lattice diffusion of Sb in Rh by r2SCAN (remark: this method missed its lab check) → relative stability of substitutional Sb (energy above the lowest-energy Sb state there) 0.00 eV, relative energy of the substitutional Sb–vacancy pair on Rh sites, referenced to the most stable Sb state there 1.39 eV